Calculated properties

| compound | space group | system | theory | remark | log10 of the vacancy concentration per host atom required to trap 50% of the Ar at 100 °C | log10 of the vacancy concentration per host atom required to trap 50% of the Ar at 400 °C | log10 of the vacancy concentration per host atom required to trap 50% of the Ar at 800 °C |
|---|---|---|---|---|---|---|---|
| AuAl2 | Fm-3m | Ar trapped at a vacancy of Al | r2SCAN | not checked against measurements | -39.7 | -22.0 | -13.8 |